DFT results

Q: What does r2SCAN give for ScHf3N4 [Pm-3m]?
A: The ΔH_f is -2.0 eV per atom.

Q: What does the RPA on the volume (on r²SCAN's orbitals) give for FeCo4Ga [C2/m]?
A: The RPA atomic volume is 11.61 Å³ per atom.